Calculated properties

At the rev-vdW-DF2 level, an ordered monolayer of the phosphonic acid C11H23O3P (R-PO(OH)2 → RPO3H* + H*, R = undec-10-enyl, H* on a surface anion) on bare monoclinic ZrO2(-111) (remark: this kind of calculation missed its lab check; at one density or more, a proton has passed between the heads, so the equation gives their average form; at one density or more, protons moved, so the layer isn't quite the equation's product) shows a grafting density that minimizes the energy per molecule (candidates 2.25 and 4.51) of 2.25 molecules/nm². At the r²SCAN+rVV10 on rev-vdW-DF2 geometries level, an ordered monolayer of the sulfonic acid C4H10O3S (R-SO3H → RSO3* + H*, R = butyl, H* on a surface anion) on clean wurtzite ZnO(10-10) slab (remark: this kind of calculation missed its lab check) shows an optimal packing density among 2.39, 2.98 and 3.98 (lowest energy per molecule) of 2.98 molecules/nm².